First-principles data

hexagonal SrFe$_{12}$O$_{19}$ (strontium ferrite) (space group P6$_{3}$/mmc)
functional: r²SCAN+U and HSE06
electronic permittivity: 5.56
ionic permittivity: 18.6
refractive index: 2.36
birefringence: 0.141
reflectance below the gap: 0.163
electronic polarisability: 50.0 Å³ per formula unit

trigonal WMoTeSeS$_{2}$ (space group P3m1), temp. 300 K
functional: r²SCAN+rVV10
frequency below which heat is carried (50%): 85 cm-1
frequency below which heat is carried (90%): 135 cm-1

rhombohedral Ba$_{6}$Ru$_{2}$ON$_{6}$ (space group R-3)
functional: HSE06
electronic permittivity: 7.37
refractive index: 2.71
birefringence: 0.327
reflectance below the gap: 0.213
electronic polarisability: 52.4 Å³ per formula unit

α-tellurium(IV) oxide (space group P4$_{1}$2$_{1}$2), hole carriers
functional: HSE06+SOC
Seebeck coefficient at 600 K (doping 1e+18 per cm³): 788 μV/K
Seebeck coefficient at 600 K (doping 1e+19 per cm³): 589 μV/K
Seebeck coefficient at 600 K (doping 1e+20 per cm³): 391 μV/K
Seebeck coefficient at 600 K (doping 1e+21 per cm³): 196 μV/K